Computed values

With HSE, we obtain for C₂₂H₃₀FeO₄ [P1̄] a theoretical minimum vertical gap between the valence and conduction bands of 5.12 eV and a theoretical fundamental gap including spin–orbit effects of 5.09 eV.